Crystal & Space group & Case & Method & Result \\
\hline
ordered In$_{0.75}$Ga$_{0.25}$Se & Cm, #8 & +1.2% uniaxial strain along [010] & PBE+D3(BJ) & longest Se bond length in the first coordination shell 2.681 Å; average lateral strain -0.329 % \\
PdNi$_3$Ge$_4$ & Pm, #6 & -2.4% uniaxial strain along [100] & DFT-PBE & density of states N(E) averaged over approximately E$_F$ ± 0.2 eV 0.342 states/eV per atom; total energy per atom referenced to zero strain 3.909 meV per atom; uniaxial stress σ (positive in tension) -3.362 GPa \\
germanium dioxide & C2/c, #15 & -0.5% biaxial strain in the (001) plane & PBEsol+D3(BJ) & average electron effective mass 0.54 m₀ \\
Na3As-type sodium antimonide & - & +2.4% biaxial strain in the (11-20) plane & revPBE & frequency of the lowest Γ-point optical mode (negative values denote imaginary frequencies) 32.94 cm⁻¹ \\